Q: What does rev-vdW-DF2 give for adsorbed Hf(NH2)(HF)F3 on Hf/N-terminated HfN(100) (remark: some starts fell apart, so it may be short-lived)?
A: The d_min(Hf–N), adsorbate Hf to surface N is 2.05 Å, the minimum Hf-Hf bond length between adsorbate and surface is 3.15 Å, the d_min(F–Hf), adsorbate F to surface Hf is 2.27 Å, the d_min(N–Hf), adsorbate N to surface Hf is 2.35 Å, the longest Hf-F bond length in the adsorbate is 2.41 Å and the F-H bond length of the adsorbed species is 0.97 Å.